Calculated properties

NbRh on AlSb (001) by r²SCAN with HSE06 band edges (remark: this method failed its lab check) -> n-type Schottky barrier 0.92 eV, p-type Schottky barrier 0.65 eV
YC2 on Cd2SeTe (001) by r²SCAN with HSE06 band edges (remark: this method failed its lab check) -> n-type Schottky barrier -0.34 eV, p-type Schottky barrier 1.43 eV
GaN channel with an a-Be0.6Ta0.4O1.6 dielectric by r²SCAN with hybrid band edges (remark: a learned potential made the glass; this method failed a lab check: barrier for electrons) -> conduction-edge offset (Be0.6Ta0.4O1.6 relative to GaN) 1.809 eV
Fm-3m Ag(110) on P21/m TiS3(001) by r²SCAN+rVV10 with HSE06 band edges (remark: this method failed a lab check: a barrier's change between two metals on one substrate) -> n-type Schottky barrier 0.27 eV, p-type Schottky barrier 0.82 eV
Er3Si5 on Si (111), with segregated Ga by r²SCAN with HSE06 band edges (remark: this method failed its lab check; 4f levels left out) -> n-type Schottky barrier 0.68 eV, p-type Schottky barrier 0.44 eV
SrCaGe (001) contacted by Pt (111) by r²SCAN+rVV10 with HSE06 band edges (remark: this method failed a lab check: a barrier's change between two metals on one substrate) -> n-type Schottky barrier 0.68 eV, p-type Schottky barrier 0.17 eV
PdTe2 on β-Ga2O3 (001) by r²SCAN with HSE06 band edges (remark: this method failed its lab check) -> n-type Schottky barrier 1.05 eV, p-type Schottky barrier 3.14 eV
LiF (100) contacted by δ-NbN (100) by r²SCAN+rVV10 with HSE06 band edges (remark: this method failed a lab check: a barrier's change between two metals on one substrate) -> n-type Schottky barrier 4.95 eV, p-type Schottky barrier 6.90 eV
CdO (100) contacted by NbIr3 (100) by r²SCAN+rVV10 with HSE06 band edges (remark: this method failed a lab check: a barrier's change between two metals on one substrate) -> n-type Schottky barrier -1.39 eV, p-type Schottky barrier 2.26 eV
single-layer PdS2 contacted by Co (0001) by r²SCAN+rVV10 with HSE06 band edges (remark: the sheet didn't stay whole; this method failed a lab check: a barrier's change between two contacts, against spectra) -> n-type Schottky barrier 0.707 eV, p-type Schottky barrier 1.53 eV
GaN channel with an a-In0.5Y0.5O1.29N0.14 dielectric by r²SCAN with hybrid band edges (remark: a learned potential made the glass; this method failed a lab check: barrier for electrons) -> conduction-edge offset (In0.5Y0.5O1.29N0.14 relative to GaN) -0.467 eV
TiSi(101)/Si(001) junction with Hf replacing Ti at the interface, 1.69×10¹⁴ cm⁻² by HSE06 (remark: an idealized interface; the same calculation in r2SCAN failed its lab check) -> electron Schottky barrier height 0.59 eV, p-type Schottky barrier height 0.57 eV
LaCrO3 (100) contacted by Ca (110) by r²SCAN+rVV10 with HSE06 band edges (remark: this method failed a lab check: a barrier's change between two metals on one substrate) -> n-type Schottky barrier 1.15 eV, p-type Schottky barrier 3.26 eV
TiGa3 on 4H-SiC (000-1) by r²SCAN with HSE06 band edges (remark: this method failed its lab check) -> n-type Schottky barrier 1.32 eV, p-type Schottky barrier 1.81 eV
Rh on AlP (001) by r²SCAN with HSE06 band edges (remark: this method failed a lab check: a barrier's change between two contacts on one III–V crystal; this method failed a lab check: a barrier's change between two nitrides or other such compounds on Si or Ge) -> n-type Schottky barrier 0.71 eV, p-type Schottky barrier 1.54 eV
Sc3FeC4 on diamond (100) by r²SCAN with HSE06 band edges (remark: this method failed its lab check) -> n-type Schottky barrier 3.98 eV, p-type Schottky barrier 1.32 eV
Fm-3m LaS(100) on Ama2 Sr2SnS4(100) by r²SCAN+rVV10 with HSE06 band edges (remark: this method failed a lab check: a barrier's change between two metals on one substrate) -> n-type Schottky barrier 0.38 eV, p-type Schottky barrier 3.21 eV
AgAuF4 (110) contacted by CoGa (110) by r²SCAN+rVV10 with HSE06 band edges (remark: this method failed a lab check: a barrier's change between two metals on one substrate) -> n-type Schottky barrier 1.41 eV, p-type Schottky barrier 0.89 eV
GaN channel with an a-Lu0.9Si0.1O1.55 dielectric by r²SCAN with hybrid band edges (remark: a learned potential made the glass; this method failed a lab check: barrier for electrons) -> conduction-edge offset (Lu0.9Si0.1O1.55 relative to GaN) 1.555 eV
single-layer WSe2 channel with an a-Ca0.8Si0.2O1.2 dielectric by r²SCAN with hybrid band edges (remark: a learned potential made the glass; this method failed its lab check) -> conduction-edge offset (Ca0.8Si0.2O1.2 relative to WSe2) 2.798 eV, valence-edge offset (hole barrier) 1.356 eV
Dy on InGaAs2 (001) by r²SCAN with HSE06 band edges (remark: this method failed a lab check: a barrier's change between two contacts on one III–V crystal; this method failed a lab check: a barrier's change between two nitrides or other such compounds on Si or Ge; 4f levels left out) -> n-type Schottky barrier -0.23 eV, p-type Schottky barrier 0.75 eV
SrZn2P2 (0001) contacted by YGa2 (11-20) by r²SCAN+rVV10 with HSE06 band edges (remark: this method failed a lab check: a barrier's change between two metals on one substrate) -> n-type Schottky barrier 1.02 eV, p-type Schottky barrier 0.42 eV
As2SO6 (001) contacted by LaPt2 (111) by r²SCAN+rVV10 with HSE06 band edges (remark: this method failed a lab check: a barrier's change between two metals on one substrate) -> n-type Schottky barrier 3.10 eV, p-type Schottky barrier 2.62 eV
Ni (001)/PbWO4 (101) by r²SCAN+rVV10 with HSE06 band edges -> n-type Schottky barrier 1.78 eV